RhCu7 (Fm-3m), -2% biaxial strain in the (001) plane by r²SCAN → density 9.735 g/cc, mean NN distance 2.506 Å, minimum distance from Rh to its nearest neighbors 2.506 Å, largest Rh–ligand distance in the first coordination shell 2.569 Å, perpendicular strain ε_⊥ along the (001) normal 2.851 %
VZrS2Se2 (C2/m) by r2SCAN+rVV10 → density 4.660 g/cc, mean NN distance 2.480 Å, length of lattice vector a 13.34 Å, unit-cell edge length b 3.550 Å, unit cell dimension c 6.150 Å, interaxial angle β in the conventional cell 117.0 degrees